Calculated properties

With HSE06, we obtain for diffusion of interstitial Si in bulk 2H-WSe2 (2+ charge state) (remark: this method missed its lab check) a diffusion barrier in the (0 0 1) plane of 1.12 eV.
With HSE06, we obtain for a Si-on-Hf antisite defect adjacent to B substituting for Si in zircon-type HfSiO4 (remark: shallow levels aren't counted) a min. stable charge state of -3 e.
With HSE06, we obtain for a (112)-oriented tetragonal AgBiW2O8 surface (I-4, no. 82) (outermost layer O, subsurface O, from the bulk band edges) an ionization energy of 7.89 eV.
Calculations on a H interstitial in c-BN (in the growth that favours it most) with r2SCAN with HSE06 band edges yield an energy of defect formation with the Fermi level at the gap centre of 4.92 eV.
Calculations on Al on Si's site in CsSmSiS4 (P212121) with r2SCAN+rVV10 with HSE06 band edges yield an unpaired electron count at charge +1 of 0.00, an unpaired electron count at charge 0 of 1 and an unpaired electron count at charge -1 of 0.00.
Calculations on the neutral O vacancy in orthorhombic CoMoTeO6 (P21212, no. 18) (site 4c at 0.22 0.32 0.11, O-rich) with r2SCAN+U+rVV10 yield a change in total magnetization of 0.0 Bohr magnetons.
With HSE06, we obtain for Ca on Hf's site next to F on O's site in monoclinic HfO2 (P21/c) (remark: the host may rearrange around Ca_Hf–F_O(+1)) a metastable charge-state transition level (0/+) referenced to the VBM of 1.20 eV and a metastable charge-state transition level (0/+) under the CBM of 4.49 eV.
Calculations on S substituting for O in C-type La2O3 with r2SCAN with HSE06 band edges (remark: further charges may be stable) yield an unpaired electron count at charge +4 of 0.00, an unpaired electron count at charge +2 of 0.00, an unpaired electron count at charge 0 of 0.00 and an unpaired electron count at charge -1 of 1.
Calculations on a (131)-oriented orthorhombic MgZr3PdPt2In2 surface (Amm2, no. 38) (outermost layer Pd0.5In (out of PdIn), subsurface Zr and, on the other side, outermost layer 0.5 Pd (out of PdIn), subsurface 2 Pt) with r2SCAN yield an average surface energy of the two slab faces of 1.49 J m⁻² and a mean direction-averaged surface stress (tensile positive) of 1.5 N/m.
With r2SCAN+rVV10, we obtain for the (110) surface of K2PdCl4 (P4/mmm) (ending in half a plane of K over Cl, from the bulk band edges) an ionization energy of 4.83 eV.
With r2SCAN, we obtain for a (010)-oriented monoclinic AgBO2 surface (Cc, no. 9) (outermost layer Ag, subsurface O) an E_surf of 0.59 J m⁻².
Calculations on Fe substituting for Ca in orthorhombic CaAgSb (Pnma, no. 62) (in the growth that favours it most) with r2SCAN with HSE06 band edges yield an energy of defect formation with the Fermi level at the gap centre of 1.32 eV.
With DD-RSH-CAM, we obtain for F substituting for O in tetragonal NbO2 (I41/a, no. 88) (site 16f at 0.1 0.4 0.01) (remark: further charges may be stable) a charge-state transition level (0/+) referenced to the VBM of 1.22 eV and a charge-state transition level (0/+) under the CBM of 0.01 eV.
Calculations on monoclinic AlWO4 (C2/m, no. 12) with r2SCAN yield a spin-orbit-corrected cohesive energy E_coh of 6.46 eV per atom.
Calculations on Zr substituting for Y in wakefieldite (YVO4) (in the growth that favours it most) with r2SCAN with HSE06 band edges (remark: further charges may be stable) yield a formation energy at the VBM for charge state +1 of -3.06 eV and a formation energy at the VBM for charge state 0 of 0.57 eV.
With HSE06, we obtain for a H interstitial adjacent to a H interstitial in cubic C (Fd-3m, no. 227) a net spin magnetic moment m_s at defect charge 0 of 0 Bohr magnetons.
With HSE06, we obtain for interstitial Li in V2O5 (Cmcm) a charge-state transition level (0/+) referenced to the VBM of 2.94 eV and a charge-state transition level (0/+) under the CBM of 0.76 eV.
With r2SCAN, we obtain for the (110) surface of MgZn3F8 (Cm) (ending in F over F and Zn, from the bulk band edges) an ionization energy of 8.38 eV.
Calculations on Si substituting for Al in AlAs with r2SCAN with HSE06 band edges (remark: further charges may be stable) yield an unpaired electron count at charge +1 of 0.00 and an unpaired electron count at charge 0 of 1.
Calculations on a (111)-oriented double perovskite Ba2TmNbO6 surface (outermost layer a half layer of Tm, subsurface BaO3, from the bulk band edges) with HSE06 (remark: 4f levels left out) yield an ionization energy of 3.84 eV.
Calculations on the (110) surface of Sc3Rh5B2 (P4/mbm) (ending in 2 Sc over ScRh2 and, on the other side, ending in ScRh2 over B) with r2SCAN yield an average surface energy of the two slab faces of 2.27 J m⁻² and a mean direction-averaged surface stress (tensile positive) of 2.7 N/m.
With r2SCAN+rVV10, we obtain for a (210)-oriented cubic Cd3BeSe4 surface (P-43m, no. 215) (outermost layer Se, subsurface CdBe, from the bulk band edges) an ionization energy of 6.56 eV.
With HSE06, we obtain for N substituting for O in tetragonal ThOSe (P4/nmm, no. 129) a charge-state transition level (-/0) referenced to the VBM of 0.01 eV and a charge-state transition level (-/0) under the CBM of 1.60 eV.
With r2SCAN with HSE06 band edges, we obtain for interstitial Li in WN2 (Fd-3m) a charge-state transition level (0/+) referenced to the VBM of 1.37 eV and a charge-state transition level (0/+) under the CBM of 0.00 eV.